Computed values

* ordered Ga0.5Al0.5S in P-6m2: rVV10 (remark: without LO-TO splitting) ω_max(Γ) 477 cm⁻¹